Simulation summary

[LAK on r2SCAN geometries] amorphous InGaZnO_x (In/Ga/Zn molar ratio 1/2/1), O atom (bonded to 2 Ga and 1 Zn; 2.77 Å from the defect) at interstitial H (charge -1; as a hydroxyl; nearest metals Zn at 2.3 Å, Ga at 2.6 Å, In at 2.7 Å, In at 2.7 Å and In at 2.8 Å) (remark: such values missed their lab check; a learned potential made the glass; metals trap two of the electrons, and in HSE06 such forms are almost never as stable as charge +1; includes a lasting rearrangement of the glass): NQCC C_Q for ¹⁷O = 4.70 MHz
[r2SCAN with semicore states] amorphous InGaZnO_x (In/Ga/Zn molar ratio 10/1/1), O atom (bonded to 4 In at 2.10 to 2.28 Å), quenched structure 6, no defects (remark: such values missed their lab check; a learned potential made the glass): NQCC C_Q for ¹⁷O = -1.69 MHz
[LAK on r2SCAN geometries] a-InGaO (In:Ga = 2:1), O atom (bonded to 3 In and 1 Ga; 3.58 Å from the defect) at interstitial H (charge -1; as a hydroxyl; nearest metals Ga at 2.3 Å, In at 2.4 Å, In at 2.5 Å, In at 2.7 Å and In at 2.8 Å) (remark: such values missed their lab check; a learned potential made the glass; it may ionize in a larger cell; metals trap two of the electrons, and in HSE06 such forms are almost never as stable as charge +1): NQCC C_Q for ¹⁷O = 2.84 MHz
[DFT-r2SCAN] a-InZnO (In:Zn = 1:3), O atom (bonded to 1 In and 3 Zn; 3.37 Å from the defect) at an O vacancy (charge +2; the missing O was bonded to 4 Zn; nearest metals Zn at 2.2 Å, Zn at 2.4 Å, Zn at 2.5 Å, Zn at 2.8 Å and Zn at 3.5 Å) (remark: such values missed their lab check; a learned potential made the glass): NQCC C_Q for ¹⁷O = 3.24 MHz, asymmetry parameter of the nuclear quadrupole interaction = 0.70